First-principles data

SrHgO2 in R-3m, under biaxial strain of +0.75% in the (0001) plane / DFT-LDA / E_strained − E_unstrained: 0.707 meV per atom / average in-plane stress (tensile positive): 0.790 GPa
B3 aluminum phosphide, under biaxial strain of +1% in the (001) plane / rSCAN / E_strained − E_unstrained: 1.755 meV per atom / average in-plane stress (tensile positive): 1.361 GPa
rhombohedral antimony, biaxially strained by +2% in the (0001) plane, cell otherwise fixed / DFT (PBEsol) / E_strained − E_unstrained: 9.134 meV per atom / average in-plane stress (tensile positive): 2.369 GPa
SiGe in P-6m2, biaxially strained by +3.6% in the (0001) plane, cell otherwise fixed / DFT-LDA / E_strained − E_unstrained: 34.22 meV per atom / average in-plane stress (tensile positive): 6.803 GPa
LiF in Fm-3m, +1% uniaxial strain along [001] / DFT (PBEsol) / E_strained − E_unstrained: 0.137 meV per atom / tension-positive uniaxial stress: 1.032 GPa
wurtzite zinc sulphide, under biaxial strain of -1% in the (11-20) plane / PET-OMat-S+D3(BJ) (machine-learned potential) / E_strained − E_unstrained: 1.733 meV per atom / average in-plane stress (tensile positive): -1.376 GPa
beta-cristobalite SiO2 in I-42d, +2% uniaxial strain along [001], other dimensions held / Vashishta (force field) / E_strained − E_unstrained: 1.090 meV per atom / tension-positive uniaxial stress: 1.195 GPa
antifluorite magnesium silicide, uniaxially strained by -1.6% along [111] / WC / E_strained − E_unstrained: 1.906 meV per atom / tension-positive uniaxial stress: -1.778 GPa
BaAu2 in P6/mmm, under biaxial strain of -0.5% in the (10-10) plane / MACE-MPA-0 (machine-learned potential) / E_strained − E_unstrained: 0.225 meV per atom / average in-plane stress (tensile positive): -0.245 GPa
half-Heusler TiCoSb in F-43m, -1.2% biaxial strain in the (001) plane / rVV10 / E_strained − E_unstrained: 4.810 meV per atom / average in-plane stress (tensile positive): -3.538 GPa
antiperovskite Na3OCl, under biaxial strain of +0.5% in the (001) plane / optB86b-vdW / E_strained − E_unstrained: 0.186 meV per atom / average in-plane stress (tensile positive): 0.422 GPa
fluorite-type strontium chloride in Fm-3m, under biaxial strain of +3% in the (001) plane / DFT-LDA / E_strained − E_unstrained: 12.84 meV per atom / average in-plane stress (tensile positive): 2.489 GPa
Mo in Im-3m, +4.5% shear strain between [001] and [110] / PET-OMat-S (machine-learned potential) / E_strained − E_unstrained: 9.352 meV per atom / τ_shear: 4.280 GPa
Mg3ZnO4 in I4/mmm, biaxially strained by +3.6% in the (001) plane, cell otherwise fixed / PET-OMAD-S+D3(BJ) (machine-learned potential) / E_strained − E_unstrained: 27.49 meV per atom / average in-plane stress (tensile positive): 11.65 GPa
alpha-lithium aluminum oxide, uniaxially strained by -4.5% along [0001] / PET-OMat-S (machine-learned potential) / E_strained − E_unstrained: 13.68 meV per atom / tension-positive uniaxial stress: -12.35 GPa
alpha′-Ag3In in Pm-3m, -0.5% biaxial strain in the (001) plane / r2SCAN meta-GGA (remark: doubtful: the k-mesh, or the interpolation on it, may be too coarse) / E_strained − E_unstrained: -0.410 meV per atom / average in-plane stress (tensile positive): 0.330 GPa
rock-salt sodium bromide, uniaxially strained by +1% along [001] / r2SCAN meta-GGA / E_strained − E_unstrained: 0.287 meV per atom / tension-positive uniaxial stress: 0.454 GPa
t-zirconium dioxide, biaxially strained by +3% in the (001) plane, cell otherwise fixed / rigid-ion Morse (force field) (remark: doubtful) / E_strained − E_unstrained: 44.87 meV per atom / average in-plane stress (tensile positive): 20.26 GPa
MgMoN2 in P63/mmc, under biaxial strain of -1% in the (0001) plane / DFT (PBEsol) / E_strained − E_unstrained: 4.416 meV per atom / average in-plane stress (tensile positive): -7.292 GPa
tetragonal rutile tin dioxide, biaxially strained by +4.5% in the (001) plane, cell otherwise fixed / DFT (PBEsol) / E_strained − E_unstrained: 49.20 meV per atom / average in-plane stress (tensile positive): 12.92 GPa
rhombohedral aluminum carbide, under biaxial strain of -1.6% in the (0001) plane / PET-OMat-S (machine-learned potential) / E_strained − E_unstrained: 8.135 meV per atom / average in-plane stress (tensile positive): -7.208 GPa
gamma-titanium aluminide, under biaxial strain of +1.5% in the (001) plane / optB88-vdW (remark: doubtful) / E_strained − E_unstrained: 3.523 meV per atom
zinc-blende gallium arsenide in F-43m, under biaxial strain of -4.5% in the (111) plane / bond-order (force field) / E_strained − E_unstrained: 47.66 meV per atom / average in-plane stress (tensile positive): -7.840 GPa
fluorite-type platinum dialuminide, under biaxial strain of +1.5% in the (110) plane / r2SCAN meta-GGA (remark: doubtful) / E_strained − E_unstrained: 4.370 meV per atom